At the PBEsol on r2SCAN geometries level, Nb_Ti in a-TiSi (sample mean, one value per site) (remark: not checked against measurements; a learned potential made the glass; sites were chosen for an easy hop of the host's atom) shows a binding energy with an adjacent titanium vacancy, positive when binding is favorable of 0.03 eV, a vacancy exchange barrier with a neighboring Ti vacancy of 1.14 eV and a relative activation energy for vacancy hopping vs Ti (barrier difference less binding) of 0.22 eV. According to PBEsol on r2SCAN geometries, K on Ti's site in amorphous Ti42C17N41 (mean over sites) (remark: not checked against measurements; a learned potential made the glass; some hops differ from the host atom's; only 1 site gave a value; sites were chosen for an easy hop of the host's atom) has a binding energy with an adjacent titanium vacancy, positive when binding is favorable of 0.79 eV.